Relaxed structures from a DFT study of O on As's site at the Ga core of the perfect 60° dislocation in GaAs (F-43m)

They can include metastable forms and reference structures, such as a clean host or a free molecule. Learned potentials proposed many of the starting structures, and made any amorphous part.

The defect in the dipole's cell (As287Ga288O, charge +1), relaxed in r2SCAN:
576
Lattice="18.9511 -19.7375 -0.8986 22.6495 19.7375 0.508 0 0 16.0337" pbc="T T T"
As 24.819 -0.426 -0.243
As 23.024 -3.701 0.008
Ga 18.334 -2.883 -0.005
Ga 25.328 -2.856 0.005
Ga 23.185 -6.164 0.137
As 16.098 -3.76 0.084
As 20.639 -16.86 0.207
Ga 23.022 -16.024 0.204
As 23.188 -13.556 0.233
Ga 25.553 -12.763 0.25
As 25.607 -10.269 0.227
Ga 20.931 -9.448 0.219
As 20.879 -6.987 0.16
As 27.959 -6.909 0.2
Ga 16.262 -6.202 0.221
As 30.343 -3.418 0.167
Ga 16.12 -16.031 0.264
As 16.275 -13.579 0.323
Ga 18.582 -12.738 0.262
As 18.625 -10.282 0.264
Ga 27.952 -9.434 0.269
Ga 30.298 -5.984 0.267
Ga 14.051 -9.5 0.382
As 14.003 -7.073 0.387
Ga 11.643 -3.016 0.417
As 11.136 -0.641 0.388
As 11.759 -10.325 0.506
Ga 32.872 -2.747 0.481
Ga 9.475 -6.368 0.62
As 7.161 -7.047 0.726
As 9.469 -3.987 0.744
As 40.416 -0.436 0.662
As 33.5 -0.324 0.714
Ga 35.911 0.443 0.686
As 36.454 2.868 0.832
Ga 5.168 -2.856 0.875
O 30.162 3.062 0.85
Ga 31.961 3.889 0.905
Ga 1.193 0.442 1.047
As 32.062 6.293 1.04
Ga 34.402 6.996 0.952
As 5.709 -0.441 1.071
Ga 8.137 0.331 1.07
As 8.821 2.745 1.137
As 11.314 6.003 1.248
Ga 27.547 7.078 1.224
Ga 29.815 10.286 1.162
Ga 11.357 3.45 1.263
Ga 13.65 6.924 1.325
As 13.655 9.447 1.272
As 27.526 9.494 1.264
Ga 15.999 10.274 1.347
As 16.061 12.763 1.35
Ga 25.33 13.588 1.342
Ga 25.443 3.77 1.414
As 18.404 6.154 1.41
As 25.304 6.203 1.369
Ga 20.706 6.987 1.408
As 20.666 9.447 1.379
Ga 22.968 10.286 1.356
As 23.025 12.74 1.381
Ga 18.42 13.559 1.394
As 25.501 16.039 1.418
As 14.445 -0.545 1.543
As 16.255 2.835 1.462
As 23.222 2.861 1.512
Ga 18.557 3.688 1.493
As 18.615 16.023 1.453
Ga 20.99 16.865 1.463
As 21.366 -0.437 1.747
As 28.357 -0.169 1.718
Ga 16.674 0.385 1.664
Ga 23.622 0.42 1.725
Ga 30.263 1.36 1.793
As 19.522 -3.713 2.021
Ga 21.798 -2.879 1.98
As 26.648 -3.577 2.053
Ga 14.932 -2.93 2.07
Ga 29.004 -2.665 2.093
Ga 19.534 -16.019 2.219
Ga 22.043 -12.725 2.237
As 22.102 -10.256 2.225
Ga 24.434 -9.433 2.22
As 17.422 -7.01 2.224
As 24.411 -6.946 2.156
Ga 19.701 -6.168 2.155
Ga 26.742 -6.088 2.178
As 17.191 -16.882 2.254
As 19.711 -13.56 2.259
Ga 15.185 -12.716 2.336
As 29.117 -10.315 2.29
Ga 17.485 -9.454 2.271
As 31.475 -6.883 2.299
As 15.198 -10.287 2.371
Ga 12.871 -6.265 2.408
Ga 33.851 -6.119 2.449
As 12.749 -3.853 2.398
Ga 10.64 -9.522 2.534
As 34.004 -3.632 2.498
As 10.614 -7.125 2.595
Ga 36.441 -2.863 2.562
As 36.95 -0.431 2.684
Ga 39.342 0.423 2.676
Ga 32.509 0.827 2.666
Ga 6.073 -6.205 2.755
Ga 8.46 -3.095 2.791
Ga 35.424 3.828 2.818
As 6.157 -3.776 2.854
As 33.102 3.162 2.908
As 35.536 6.235 2.936
As 2.268 -0.417 3.043
As 9.049 -0.729 3.096
Ga 4.649 0.436 3.074
As 5.202 2.864 3.104
Ga 7.652 3.621 3.135
Ga 31.026 7.117 3.092
As 30.963 9.515 3.142
As 7.759 6.114 3.159
As 28.718 6.371 3.235
Ga 10.138 6.89 3.232
As 12.668 2.705 3.306
Ga 12.486 10.32 3.255
Ga 26.389 10.306 3.283
As 26.425 12.74 3.33
Ga 13.143 0.234 3.424
Ga 14.989 3.636 3.423
As 14.878 6.123 3.354
As 21.877 6.164 3.421
Ga 17.204 6.968 3.4
Ga 24.147 7.019 3.379
As 17.178 9.446 3.361
As 24.108 9.463 3.356
Ga 19.505 10.266 3.383
As 19.569 12.731 3.396
Ga 21.898 13.566 3.395
Ga 24.43 16.888 3.438
As 19.769 2.859 3.523
As 26.503 2.888 3.463
Ga 22.039 3.711 3.499
As 22.094 16.023 3.457
Ga 28.513 4.06 3.622
As 17.899 -0.445 3.716
Ga 20.158 0.411 3.709
Ga 27.072 0.486 3.709
As 24.839 -0.423 3.768
As 23.023 -3.701 4.013
Ga 18.337 -2.879 4.003
Ga 25.328 -2.86 4.016
Ga 23.186 -6.166 4.143
As 16.101 -3.752 4.092
As 20.64 -16.862 4.214
Ga 23.022 -16.024 4.211
As 23.188 -13.556 4.24
As 25.607 -10.269 4.235
Ga 20.929 -9.449 4.225
As 20.878 -6.987 4.166
As 27.958 -6.909 4.207
Ga 16.27 -6.191 4.229
As 30.333 -3.418 4.179
Ga 16.089 -16.032 4.255
As 16.266 -13.579 4.326
Ga 25.553 -12.763 4.256
Ga 18.576 -12.739 4.267
As 18.623 -10.283 4.269
Ga 27.952 -9.435 4.272
Ga 30.296 -5.986 4.267
Ga 14.073 -9.474 4.392
As 14.013 -7.053 4.396
Ga 11.644 -3.017 4.425
As 11.137 -0.642 4.398
As 11.786 -10.28 4.519
Ga 32.845 -2.717 4.479
Ga 9.476 -6.37 4.628
As 7.163 -7.05 4.733
As 40.419 -0.438 4.666
As 33.381 -0.266 4.665
Ga 35.843 0.464 4.667
As 9.47 -3.988 4.752
As 36.405 2.882 4.808
Ga 5.169 -2.857 4.884
Ga 32.155 4 4.999
Ga 34.454 7.056 4.971
As 5.709 -0.441 5.079
Ga 8.138 0.331 5.078
Ga 1.195 0.439 5.053
As 8.822 2.745 5.145
As 32.135 6.378 5.083
As 29.948 3.077 5.208
Ga 29.819 10.282 5.175
Ga 11.359 3.451 5.273
As 11.315 6.003 5.257
Ga 13.651 6.924 5.335
Ga 27.539 7.1 5.3
As 13.656 9.447 5.28
As 27.521 9.511 5.279
As 18.404 6.154 5.42
As 25.299 6.198 5.384
Ga 20.706 6.986 5.422
As 20.667 9.446 5.389
Ga 16 10.273 5.356
Ga 22.969 10.287 5.369
As 23.025 12.74 5.391
As 16.062 12.763 5.356
Ga 18.422 13.558 5.403
Ga 25.33 13.587 5.352
As 25.502 16.038 5.427
As 16.255 2.835 5.471
As 23.18 2.855 5.535
Ga 18.556 3.689 5.505
Ga 25.393 3.759 5.497
As 18.616 16.022 5.459
Ga 20.992 16.863 5.47
As 14.445 -0.543 5.551
Ga 16.674 0.386 5.673
Ga 23.623 0.417 5.735
As 21.366 -0.441 5.752
As 28.254 -0.373 5.777
As 19.522 -3.715 6.028
Ga 21.797 -2.882 5.989
As 26.601 -3.659 6.065
Ga 14.933 -2.927 6.079
Ga 28.947 -2.789 6.123
As 17.174 -16.879 6.246
Ga 19.521 -16.022 6.218
Ga 22.036 -12.734 6.244
As 22.091 -10.268 6.232
Ga 24.421 -9.454 6.229
As 17.423 -7.011 6.232
As 24.387 -6.977 6.165
Ga 19.702 -6.17 6.163
Ga 26.713 -6.141 6.19
Ga 30.244 0.852 6.163
As 19.704 -13.564 6.264
Ga 15.184 -12.724 6.349
As 29.116 -10.314 6.296
Ga 17.486 -9.457 6.28
As 31.473 -6.879 6.304
As 15.201 -10.291 6.38
Ga 12.873 -6.259 6.419
Ga 33.848 -6.109 6.447
As 12.749 -3.848 6.409
Ga 10.644 -9.513 6.549
As 34.003 -3.617 6.485
As 10.615 -7.118 6.607
Ga 36.439 -2.853 6.562
As 36.927 -0.417 6.656
Ga 39.326 0.426 6.665
Ga 6.076 -6.208 6.764
Ga 8.461 -3.096 6.799
Ga 32.574 0.742 6.793
As 6.158 -3.778 6.862
Ga 35.461 3.796 6.861
As 33.164 3.095 6.974
As 35.541 6.216 6.951
As 9.049 -0.729 7.105
As 2.268 -0.42 7.051
Ga 4.648 0.435 7.081
As 5.2 2.864 7.112
Ga 7.651 3.621 7.143
Ga 30.996 7.131 7.113
Ga 28.756 3.91 7.245
As 7.757 6.114 7.167
Ga 10.137 6.891 7.239
As 30.967 9.527 7.16
As 12.672 2.707 7.317
As 28.721 6.315 7.26
Ga 12.485 10.322 7.261
Ga 26.389 10.31 7.308
As 26.426 12.742 7.342
Ga 13.144 0.235 7.434
Ga 14.994 3.637 7.435
As 14.88 6.124 7.364
As 21.878 6.162 7.434
Ga 17.207 6.967 7.412
Ga 24.15 7.017 7.397
As 17.179 9.445 7.37
As 24.109 9.462 7.369
Ga 19.508 10.265 7.394
As 19.57 12.731 7.405
Ga 21.899 13.565 7.406
Ga 24.431 16.884 7.449
As 19.761 2.856 7.541
As 26.597 2.912 7.462
Ga 22.027 3.708 7.531
As 22.093 16.023 7.465
As 17.899 -0.446 7.723
Ga 20.159 0.409 7.718
Ga 27.025 0.487 7.735
As 24.81 -0.44 7.786
As 23.013 -3.711 8.024
Ga 18.337 -2.88 8.011
Ga 25.317 -2.878 8.027
As 16.101 -3.753 8.1
As 20.629 -16.86 8.217
Ga 23.015 -16.027 8.217
As 23.184 -13.559 8.248
As 25.603 -10.276 8.243
Ga 20.927 -9.453 8.235
As 20.873 -6.992 8.176
As 27.955 -6.923 8.218
Ga 16.27 -6.192 8.237
Ga 23.179 -6.175 8.154
As 30.333 -3.44 8.196
Ga 16.121 -16.033 8.275
As 16.274 -13.58 8.339
Ga 25.55 -12.768 8.265
Ga 18.58 -12.74 8.278
As 18.623 -10.284 8.28
Ga 27.95 -9.443 8.283
Ga 30.296 -5.999 8.281
Ga 14.073 -9.475 8.4
As 14.014 -7.055 8.405
Ga 11.644 -3.014 8.435
As 11.137 -0.639 8.406
As 11.788 -10.284 8.528
Ga 32.872 -2.746 8.494
Ga 9.476 -6.366 8.639
As 7.162 -7.047 8.745
As 40.407 -0.431 8.663
As 33.509 -0.326 8.735
Ga 35.915 0.446 8.698
As 9.471 -3.986 8.763
As 36.458 2.868 8.842
Ga 5.169 -2.858 8.892
Ga 32.138 3.978 9.018
Ga 34.449 7.05 8.977
As 5.708 -0.442 9.087
Ga 8.136 0.33 9.086
Ga 1.186 0.442 9.055
As 32.135 6.363 9.083
As 8.821 2.744 9.153
As 29.908 3.115 9.216
Ga 29.815 10.286 9.189
Ga 11.357 3.451 9.28
As 11.314 6.004 9.264
Ga 13.65 6.925 9.342
Ga 27.559 7.076 9.289
As 13.655 9.448 9.287
As 27.526 9.493 9.291
As 18.408 6.153 9.433
As 25.314 6.188 9.39
Ga 20.712 6.984 9.437
As 20.67 9.445 9.401
Ga 15.998 10.277 9.36
Ga 22.973 10.284 9.383
As 23.027 12.738 9.402
As 16.058 12.768 9.358
Ga 18.419 13.563 9.407
Ga 25.333 13.58 9.369
As 25.503 16.034 9.439
As 16.262 2.837 9.487
As 23.217 2.859 9.542
Ga 18.567 3.688 9.528
Ga 25.448 3.747 9.469
As 18.612 16.029 9.46
Ga 20.988 16.868 9.475
As 14.447 -0.542 9.56
Ga 16.676 0.387 9.682
As 21.359 -0.443 9.764
As 28.269 -0.366 9.777
Ga 23.612 0.417 9.75
As 19.519 -3.717 10.038
Ga 21.793 -2.884 9.999
As 26.6 -3.662 10.074
Ga 14.934 -2.927 10.088
Ga 28.942 -2.782 10.126
Ga 30.269 0.882 10.071
Ga 19.53 -16.023 10.235
As 22.09 -10.269 10.243
Ga 24.421 -9.456 10.238
As 17.421 -7.013 10.242
As 24.386 -6.98 10.174
Ga 19.699 -6.172 10.173
Ga 26.712 -6.144 10.198
As 17.19 -16.882 10.27
As 19.705 -13.565 10.276
Ga 22.037 -12.735 10.254
As 29.115 -10.319 10.307
Ga 17.485 -9.458 10.29
As 31.473 -6.889 10.317
Ga 15.183 -12.726 10.359
As 15.201 -10.293 10.389
Ga 12.874 -6.26 10.428
As 12.751 -3.849 10.417
Ga 33.85 -6.126 10.461
As 34.012 -3.641 10.505
Ga 10.643 -9.516 10.555
As 10.616 -7.12 10.615
Ga 36.448 -2.864 10.576
As 36.969 -0.433 10.69
Ga 39.351 0.423 10.686
Ga 6.072 -6.204 10.773
Ga 8.459 -3.095 10.809
Ga 32.574 0.722 10.781
As 6.156 -3.775 10.872
Ga 35.469 3.792 10.869
As 33.18 3.077 10.974
As 35.541 6.212 10.957
As 9.048 -0.728 11.114
As 2.261 -0.415 11.055
Ga 4.644 0.435 11.087
As 5.197 2.863 11.118
Ga 31.003 7.119 11.114
Ga 7.649 3.62 11.15
As 7.756 6.112 11.175
Ga 10.136 6.888 11.248
As 30.969 9.518 11.166
As 12.668 2.706 11.324
Ga 28.766 3.906 11.256
As 28.728 6.308 11.271
Ga 12.484 10.317 11.271
Ga 26.403 10.285 11.324
Ga 13.143 0.235 11.441
Ga 14.988 3.637 11.442
As 14.877 6.125 11.371
As 21.893 6.159 11.446
Ga 17.204 6.971 11.418
Ga 24.169 7.006 11.402
As 17.176 9.449 11.376
As 24.117 9.453 11.38
Ga 19.504 10.269 11.4
As 19.567 12.735 11.41
As 26.43 12.725 11.357
Ga 21.896 13.569 11.412
As 26.611 2.909 11.476
As 22.091 16.027 11.47
Ga 24.429 16.889 11.454
As 19.798 2.863 11.559
Ga 22.082 3.705 11.551
As 17.9 -0.443 11.734
Ga 20.159 0.413 11.73
Ga 27.038 0.486 11.732
As 24.819 -0.438 11.789
As 23.012 -3.711 12.033
Ga 18.338 -2.878 12.021
Ga 25.316 -2.876 12.033
As 16.102 -3.752 12.11
As 20.64 -16.861 12.23
Ga 23.021 -16.026 12.228
Ga 20.926 -9.453 12.245
As 20.872 -6.993 12.185
As 27.955 -6.923 12.226
Ga 16.27 -6.193 12.246
Ga 23.178 -6.175 12.163
As 30.333 -3.44 12.199
Ga 16.115 -16.034 12.291
As 23.187 -13.559 12.258
Ga 25.551 -12.767 12.274
Ga 18.577 -12.741 12.289
As 18.621 -10.286 12.29
As 25.605 -10.276 12.252
Ga 27.95 -9.443 12.292
Ga 30.296 -5.998 12.289
As 16.27 -13.582 12.35
Ga 14.072 -9.478 12.408
As 14.013 -7.057 12.414
Ga 11.643 -3.016 12.443
As 11.136 -0.641 12.414
As 11.787 -10.289 12.534
Ga 32.871 -2.754 12.502
Ga 9.475 -6.369 12.646
As 40.422 -0.436 12.683
As 33.51 -0.337 12.73
Ga 35.918 0.445 12.706
As 7.161 -7.046 12.75
As 9.47 -3.988 12.77
Ga 5.166 -2.855 12.9
As 36.448 2.868 12.861
Ga 32.154 3.956 13.007
Ga 34.443 7.044 12.981
As 5.705 -0.44 13.095
Ga 8.134 0.331 13.095
Ga 1.196 0.441 13.069
As 32.133 6.348 13.09
As 8.818 2.745 13.161
As 29.929 3.098 13.242
Ga 29.813 10.287 13.187
Ga 11.355 3.451 13.289
As 11.313 6.003 13.274
Ga 27.591 7.023 13.319
As 13.654 9.447 13.298
As 27.54 9.456 13.314
As 18.405 6.155 13.436
As 25.33 6.184 13.406
Ga 13.648 6.924 13.351
Ga 20.709 6.987 13.436
As 20.666 9.448 13.404
Ga 15.998 10.273 13.372
Ga 22.969 10.286 13.383
As 23.024 12.742 13.406
As 16.06 12.762 13.372
Ga 18.42 13.559 13.418
Ga 25.33 13.588 13.368
As 25.499 16.04 13.443
As 16.257 2.836 13.489
Ga 18.56 3.688 13.522
Ga 25.55 3.75 13.52
As 18.618 16.023 13.475
Ga 20.993 16.865 13.487
As 14.445 -0.543 13.569
As 23.292 2.871 13.578
Ga 16.674 0.386 13.69
As 21.367 -0.435 13.77
As 28.257 -0.37 13.78
Ga 23.622 0.424 13.752
As 19.523 -3.714 14.047
Ga 21.798 -2.877 14.008
Ga 30.28 0.847 14.03
As 26.6 -3.66 14.08
Ga 14.933 -2.929 14.096
Ga 28.941 -2.778 14.126
Ga 19.534 -16.022 14.244
Ga 24.422 -9.453 14.246
As 24.387 -6.977 14.182
Ga 19.7 -6.169 14.182
Ga 26.713 -6.139 14.204
As 17.194 -16.882 14.28
As 19.708 -13.564 14.284
Ga 22.039 -12.733 14.263
As 22.092 -10.268 14.251
As 29.116 -10.314 14.317
Ga 17.483 -9.46 14.3
As 17.421 -7.014 14.251
As 31.474 -6.881 14.328
Ga 15.177 -12.731 14.37
As 15.195 -10.298 14.398
Ga 12.873 -6.261 14.435
As 12.75 -3.85 14.425
Ga 33.852 -6.122 14.472
As 34.014 -3.637 14.517
Ga 10.646 -9.515 14.56
As 10.616 -7.12 14.623
Ga 36.449 -2.863 14.586
As 36.966 -0.431 14.703
Ga 39.35 0.423 14.697
Ga 6.073 -6.205 14.779
Ga 8.459 -3.095 14.816
Ga 32.575 0.687 14.774
As 6.156 -3.776 14.879
Ga 35.451 3.786 14.89
As 33.156 3.049 14.981
As 35.529 6.204 14.965
As 9.048 -0.728 15.121
As 2.266 -0.416 15.069
Ga 4.647 0.436 15.099
As 5.2 2.864 15.129
Ga 30.992 7.148 15.103
Ga 7.65 3.621 15.161
As 7.757 6.114 15.185
As 30.968 9.537 15.167
As 12.668 2.706 15.331
As 28.77 6.224 15.317
Ga 10.136 6.891 15.258
Ga 12.484 10.322 15.281
Ga 26.394 10.305 15.308
Ga 13.143 0.234 15.45
Ga 14.988 3.637 15.448
Ga 29.019 3.793 15.448
As 14.877 6.124 15.379
As 21.881 6.161 15.446
Ga 17.204 6.969 15.425
Ga 24.154 7.016 15.394
As 17.177 9.447 15.386
As 24.111 9.461 15.38
Ga 19.504 10.268 15.407
As 19.568 12.733 15.421
As 26.426 12.739 15.355
Ga 21.897 13.567 15.42
As 19.775 2.858 15.55
Ga 22.047 3.706 15.528
As 22.092 16.025 15.482
Ga 24.429 16.889 15.464
As 26.76 2.931 15.559
As 17.899 -0.447 15.742
Ga 20.159 0.41 15.734
Ga 27.032 0.497 15.741
